DFT results

Formula & Symmetry & Theory & Result \\
\hline
Ba$_{4}$SbAsO & I4mm & GW (G₀W₀@r2SCAN) & calculated VBM–CBM gap 1.54 eV \\
FrNiP$_{3}$O$_{9}$ & R32 & r2SCAN+U & energy separation to the next valence band of the same spin 0.00 eV \\